Computed values

With RPBE, we obtain for a pseudomorphic Nb film on Ti(0001) (remark: the same calculation in r2SCAN+rVV10 missed its lab check on wetting; the slab's magnetism may be an artefact) an incremental formation energy per atom of layer 1 vs. unstrained bulk metal (negative values indicate wetting) of 0.24 eV, a ΔE per atom for adding monolayer 2 from unstrained bulk metal of 0.09 eV, a ΔE per atom for adding monolayer 3 from unstrained bulk metal of 0.11 eV, an energy per unit area to cover the bare substrate with one monolayer taken from the bulk metal of 0.50 J m-2, an average energy per atom to desorb the whole first monolayer as free atoms of 6.15 eV and a first-monolayer subsurface energy relative to the surface overlayer, per atom (negative if burial is favoured) of -0.08 eV. With rev-vdW-DF2, we obtain for pseudomorphic Os on monolayer h-BN (remark: the same calculation in r2SCAN+rVV10 missed its lab check on wetting) an incremental formation energy per atom of layer 1 vs. unstrained bulk metal (negative values indicate wetting) of 2.52 eV, a ΔE per atom for adding monolayer 2 from unstrained bulk metal of 0.51 eV, a ΔE per atom for adding monolayer 3 from unstrained bulk metal of 0.92 eV, an energy per unit area to cover the bare substrate with one monolayer taken from the bulk metal of 7.40 J m-2 and an average energy per atom to desorb the whole first monolayer as free atoms of 6.20 eV. With rev-vdW-DF2, we obtain for a pseudomorphic V film on Pd(100) (remark: the same calculation in r2SCAN+rVV10 missed its lab check on wetting) an incremental formation energy per atom of layer 1 vs. unstrained bulk metal (negative values indicate wetting) of 0.42 eV, a ΔE per atom for adding monolayer 2 from unstrained bulk metal of -0.37 eV, a ΔE per atom for adding monolayer 3 from unstrained bulk metal of 0.17 eV, an energy per unit area to cover the bare substrate with one monolayer taken from the bulk metal of 0.87 J m-2 and a first-monolayer subsurface energy relative to the surface overlayer, per atom (negative if burial is favoured) of -1.45 eV. With RPBE, we obtain for a pseudomorphic Mo film on Al(111) (remark: the same calculation in r2SCAN+rVV10 missed its lab check on wetting) an incremental formation energy per atom of layer 1 vs. unstrained bulk metal (negative values indicate wetting) of 0.91 eV, a ΔE per atom for adding monolayer 2 from unstrained bulk metal of 0.06 eV, a ΔE per atom for adding monolayer 3 from unstrained bulk metal of 0.33 eV, an energy per unit area to cover the bare substrate with one monolayer taken from the bulk metal of 2.05 J m-2, an average energy per atom to desorb the whole first monolayer as free atoms of 4.74 eV and a first-monolayer subsurface energy relative to the surface overlayer, per atom (negative if burial is favoured) of -0.99 eV. Calculations on a pseudomorphic Co film on Fe(100) with r²SCAN+rVV10 (remark: this method missed its lab check on wetting; the reference is hcp Co, though this method puts fcc lower) yield an incremental formation energy per atom of layer 1 vs. unstrained bulk metal (negative values indicate wetting) of -0.05 eV, a ΔE per atom for adding monolayer 2 from unstrained bulk metal of -0.10 eV, a ΔE per atom for adding monolayer 3 from unstrained bulk metal of -0.12 eV and an energy per unit area to cover the bare substrate with one monolayer taken from the bulk metal of -0.09 J m-2. With r²SCAN+rVV10, we obtain for a pseudomorphic Fe film on Mo(100) (remark: this method missed its lab check on wetting; the slab's magnetism may be an artefact) an incremental formation energy per atom of layer 1 vs. unstrained bulk metal (negative values indicate wetting) of -0.23 eV, a ΔE per atom for adding monolayer 2 from unstrained bulk metal of 0.00 eV, a ΔE per atom for adding monolayer 3 from unstrained bulk metal of 0.03 eV, an energy per unit area to cover the bare substrate with one monolayer taken from the bulk metal of -0.38 J m-2, an average energy per atom to desorb the whole first monolayer as free atoms of 5.12 eV and a first-monolayer subsurface energy relative to the surface overlayer, per atom (negative if burial is favoured) of 0.68 eV. Calculations on pseudomorphic W on Pd(110) with RPBE (remark: the same calculation in r2SCAN+rVV10 missed its lab check on wetting; the program warned about an electronic state; the slab's magnetism may be an artefact) yield an incremental formation energy per atom of layer 1 vs. unstrained bulk metal (negative values indicate wetting) of 1.31 eV, a ΔE per atom for adding monolayer 2 from unstrained bulk metal of 0.21 eV, a ΔE per atom for adding monolayer 3 from unstrained bulk metal of 0.39 eV, an energy per unit area to cover the bare substrate with one monolayer taken from the bulk metal of 1.88 J m-2 and an average energy per atom to desorb the whole first monolayer as free atoms of 6.34 eV. Calculations on a pseudomorphic Ir film on Au(110) with rev-vdW-DF2 (remark: the same calculation in r2SCAN+rVV10 missed its lab check on wetting; includes a change of the substrate itself; a form with a torn or sheared substrate is lower) yield an incremental formation energy per atom of layer 1 vs. unstrained bulk metal (negative values indicate wetting) of 1.99 eV, an energy per unit area to cover the bare substrate with one monolayer taken from the bulk metal of 2.64 J m-2, an average energy per atom to desorb the whole first monolayer as free atoms of 5.72 eV and a first-monolayer subsurface energy relative to the surface overlayer, per atom (negative if burial is favoured) of -0.48 eV. With rev-vdW-DF2, we obtain for a pseudomorphic Co film on Au(111) (remark: the same calculation in r2SCAN+rVV10 missed its lab check on wetting) an incremental formation energy per atom of layer 1 vs. unstrained bulk metal (negative values indicate wetting) of 1.38 eV, a ΔE per atom for adding monolayer 2 from unstrained bulk metal of 0.10 eV, a ΔE per atom for adding monolayer 3 from unstrained bulk metal of 0.50 eV, an energy per unit area to cover the bare substrate with one monolayer taken from the bulk metal of 2.99 J m-2, an average energy per atom to desorb the whole first monolayer as free atoms of 3.79 eV and a first-monolayer subsurface energy relative to the surface overlayer, per atom (negative if burial is favoured) of -0.66 eV. Calculations on a pseudomorphic V film on Al(111) with rev-vdW-DF2 (remark: the same calculation in r2SCAN+rVV10 missed its lab check on wetting) yield an incremental formation energy per atom of layer 1 vs. unstrained bulk metal (negative values indicate wetting) of 1.03 eV, a ΔE per atom for adding monolayer 2 from unstrained bulk metal of -0.22 eV, a ΔE per atom for adding monolayer 3 from unstrained bulk metal of 0.14 eV, an energy per unit area to cover the bare substrate with one monolayer taken from the bulk metal of 2.33 J m-2 and a first-monolayer subsurface energy relative to the surface overlayer, per atom (negative if burial is favoured) of -1.13 eV. With PBEsol, we obtain for a pseudomorphic Pd film on Ir(110) (remark: the same calculation in r2SCAN+rVV10 missed its lab check on wetting) an incremental formation energy per atom of layer 1 vs. unstrained bulk metal (negative values indicate wetting) of -0.66 eV, a ΔE per atom for adding monolayer 2 from unstrained bulk metal of -0.16 eV, a ΔE per atom for adding monolayer 3 from unstrained bulk metal of 0.09 eV, an energy per unit area to cover the bare substrate with one monolayer taken from the bulk metal of -1.02 J m-2, an average energy per atom to desorb the whole first monolayer as free atoms of 5.10 eV and a first-monolayer subsurface energy relative to the surface overlayer, per atom (negative if burial is favoured) of 1.09 eV. With PBEsol, we obtain for a pseudomorphic Fe film on Pd(110) (remark: the same calculation in r2SCAN+rVV10 missed its lab check on wetting) an incremental formation energy per atom of layer 1 vs. unstrained bulk metal (negative values indicate wetting) of 0.02 eV, a ΔE per atom for adding monolayer 2 from unstrained bulk metal of 0.70 eV, a ΔE per atom for adding monolayer 3 from unstrained bulk metal of -0.02 eV, an energy per unit area to cover the bare substrate with one monolayer taken from the bulk metal of 0.03 J m-2, an average energy per atom to desorb the whole first monolayer as free atoms of 5.63 eV and a first-monolayer subsurface energy relative to the surface overlayer, per atom (negative if burial is favoured) of -0.22 eV.